DD-RSH-CAM gives interstitial As in rutile GeO2 (P42/mnm) (remark: a lower state may be missing; the guest may have taken a host atom's site; an unsure finite-size correction; the host's gap may be too wide; this method missed its lab check) a transition level above valence band (+5/+3) of 2.79 eV and a transition level below conduction band (+5/+3) of 2.44 eV.

r2SCAN+rVV10//rev-vdW-DF2 gives the Ir(CH2CHCHCH2)* + O* → Ir(CH2CHCCH2)* + OH* step on the (111) surface of Ir (remark: this method puts whole depositions too far uphill) a reaction energy (each species adsorbed separately) of 0.37 eV.

HSE06 ΔSCF on r2SCAN+rVV10 geometries gives a C atom (in C7H11HfN; bonded to 3 H and N; one of 2 alike) of the adsorbed product of the step O-H* + O-Hf(C5H5)(NMe2)2* → (O)2Hf(C5H5)(NMe2)* + HNMe2 (earlier: HfCp(NMe2)3 binds at O-H and loses NMe2 as HNMe2) on hydroxylated monoclinic HfO2(-111) surface (2.3 terminal OH/nm², 2.3 bridging OH/nm²) (coverage = 0.76/nm2) (remark: not checked against measurements; the product may have lower forms) a core-level C 1s binding-energy shift (relative to C bonded to 3 H and N in gaseous HfCp(NMe2)3) of -0.36 eV.

ωB97M-V//r2SCAN+rVV10 gives the reaction Al(C2H5)3* → Al vacancy + Al(C2H5)3(g) at a top Al atom (originally bonded to 3 F and 3 O) on surface-fluorinated α-Al2O3(0001), 10.2 F nm⁻² (1.37 nm² supercell with the surface rebuilt) (remark: not checked against measurements; a state may be metastable; the starting site has a lower form; the surface has many rebuilt forms, and lower ones may exist) a desorption energy of the etch product of 3.47 eV.

r2SCAN gives a Ga atom (bonded to 4 O; 3.44 Å from the defect) at interstitial H (charge -1; as a hydroxyl; nearest metals Ga at 2.5 Å, Zn at 2.5 Å, Ga at 2.6 Å, In at 3.0 Å and Zn at 3.4 Å) in amorphous oxide with a metal composition of In:Ga:Zn = 1:3:2 (remark: such values missed their lab check; a learned potential made the glass; metals trap two of the electrons, and in HSE06 such forms are almost never as stable as charge +1) a quadrupole coupling C_Q of ⁷¹Ga of -12.8 MHz and a field-gradient asymmetry η of 0.55.

RPBE on r2SCAN geometries gives Ag on Zr's site in ZrN (Fm-3m) (rich limits set by the pure elements or spontaneous vacancies, ignoring other compounds) (remark: not checked against measurements) a solution energy (Zr-rich, Ag from bulk Ag) of 4.31 eV and a solution energy (N-rich, Ag from bulk Ag) of 2.34 eV.

r2SCAN gives CdTe (F-43m) (under [110] uniaxial tensile stress) a transverse strain (along [001], at 26.2% tensile strain) of -24.3 % and a transverse strain (along [001], at 27.5% tensile strain) of -25.9 %.

PBEsol + Boltzmann transport with a constant mean free path predicts that LiAu3Sn4 (P6_3mc) (geometry optimized at the r²SCAN level) (remark: the same calculation in r2SCAN missed its lab check; so anisotropic that a polycrystal's value can lie far from the mean) has an apparent carrier density from the size of the mean Hall coefficient at 295 K of 2.83 ×10²² cm⁻³ and a Hall mobility at 295 K per nm of mean free path of 1.11 cm²/(V s).

PBE0-D3(BJ) predicts that the gas-phase reaction CrO2(NEtMe)2 → CrO2(NEtMe) + NEtMe has a Cr-N distance to the leaving ligand in the reactant of 1.801 Å, a total Wiberg-Mayer bond order to the leaving ligand of 0.92, a relaxed force constant of the bond that breaks of 380 N/m, a Bader charge on the leaving ligand in the reactant of -0.27 e and an electronic dissociation energy to unrelaxed fragments of 269 kJ/mol.

RPBE//rev-vdW-DF2 predicts that CH3C(C)CHC(C)CH2(ads) → CH3C(C)CH(ads) + CH2CC(ads) on Ru(10-15) (remark: not checked against measurements) has a reaction energy (each species adsorbed separately) of 0.02 eV.

ωB97M-V//ωB97X-D3(BJ) predicts that gaseous TaF4(PH3) (name: tetrafluoro(phosphine)tantalum) (remark: not checked against measurements) has an adiabatic ionization energy of 6.66 eV.

PBEsol on r2SCAN geometries predicts that Co diffusion via vacancies in TaC (Fm-3m) (Ta sublattice, paired with V_Ta, rich limits at the elemental references or the onset of spontaneous vacancy formation, other compounds not considered) (remark: the same calculation in r2SCAN missed its lab check; diffusion in real samples may be far faster) has an activation energy of diffusion with equilibrium vacancies (Ta-rich) of 7.43 eV and an activation energy of diffusion with equilibrium vacancies (C-rich) of 7.00 eV.

r2SCAN+rVV10 gives a free-standing (110) film of 8 cation layers cut from polar orthorhombic (Pca21) ZrO2 (polar axis c, with 3 HF taken up on each face per 37 Å² cell) (remark: not checked against measurements) a mean cation Bader charge in cation layer 1 (counted from the surface, mean of both faces) of 2.74 e, a mean cation Bader charge in cation layer 2 (counted from the surface, mean of both faces) of 2.69 e, a mean cation Bader charge in cation layer 3 (counted from the surface, mean of both faces) of 2.68 e and a mean cation Bader charge in cation layer 4 (counted from the surface, mean of both faces) of 2.68 e.

LDA predicts that Hf0.5Zr0.5O2 in the polar orthorhombic Pca2_1 phase (zero stress, single Hf16Zr16O64 SQS cell, homogeneous polarization switching with polar and spacer layers interchanged) (remark: the same calculation in r2SCAN+rVV10 missed its lab check; another path to the same state is lower; real films switch at far lower fields) has an intrinsic coercive field from the path's steepest slope (forward) of 21.7 MV/cm and an intrinsic coercive field from the path's steepest slope (backward) of 21.8 MV/cm.

r2SCAN-D4//PBE0-D3(BJ) gives the gas-phase reaction CoH(PF3)4 → CoH(PF3)3 + PF3 (remark: the same calculation in ωB97M-V missed its lab check) a reaction enthalpy at 298 K of 216.3 kJ/mol.

harmonic transition-state theory on optB88-vdW//rev-vdW-DF2 predicts that the reaction CH3O* → CH3* + O* on Al-terminated Al3Ti(110) (remark: the same calculation in rev-vdW-DF2 missed its lab check on barriers) has a log10 of the forward rate constant in s⁻¹ (200 °C) of 5.0, a log10 of the forward rate constant in s⁻¹ (300 °C) of 6.5, a log10 of the forward rate constant in s⁻¹ (400 °C) of 7.6 and a log10 of the backward rate constant in s⁻¹ (300 °C, per site at unit coverages) of -5.1.